When HfTiCu in No. 129 is calculated with HISS+SOC, the density of states within about 0.2 eV of the Fermi energy is 0.324 states/eV per atom. When Ni5InP in No. 123 is calculated with vdW-DF2, the density of states within about 0.2 eV of the Fermi energy is 0.292 states/eV per atom. We ran DFT (r2SCAN) on BaMg4Ge3 in No. 123 and found that its density of states within about 0.2 eV of the Fermi energy is 0.103 states/eV per atom, its arithmetic mean of the Voigt and Reuss shear moduli is 44.83 GPa, its VRH Young's modulus is 104.7 GPa, its elastic tensor component C11 is 115.9 GPa, its elastic tensor component C12 is 19.80 GPa and its elastic tensor component C13 is 25.08 GPa. When CaZnAg4 in No. 216 (in the unit cell of CaMgAg4) is calculated with r2SCAN-L, the density of states within about 0.2 eV of the Fermi energy is 0.477 states/eV per atom.